First-principles data

DFT (r2SCAN) predicts that the Σ53 (720)[001] symmetric tilt grain boundary in fcc Rh has a nearest-neighbor Rh-Rh distance (shortest) of 2.39 Å.